We ran HSE06-D3(BJ) on r2SCAN+rVV10 geometries on a bilayer of MoSiGeN4 (N-Ge-N-Mo-N-Si-N from the bottom) on MoSiGeN4 (N-Si-N-Mo-N-Ge-N from the bottom) in AbBcBbA AbBcBbA stacking (stacking listed bottom to top, anions in uppercase) (remark: not checked against measurements; sensitive to the layer spacing, which this method didn't relax) and found that its total energy relative to AbBcBbA BcCaCcB stacking is 93.96 meV per unit cell. When two parallel WSi<sub>2</sub>N<sub>4</sub> layers in the registry midway between AbBcBbA BcCaCcB and AbBcBbA CaAbAaC (-2% equibiaxial strain, bottom-up stacking notation, uppercase anions) is calculated with rev-vdW-DF2 (remark: not checked against measurements), the total energy relative to AbBcBbA BcCaCcB stacking is 9.84 meV per unit cell and the interlayer spacing d (between the facing atomic planes) is 3.073 angstrom.